Crystal & Symmetry & Case & Theory & me* [m_e] \\
\hline
C10H6Se2 & P-1 & at 0.5 GPa & r²SCAN+D3(BJ) & 1.31 \\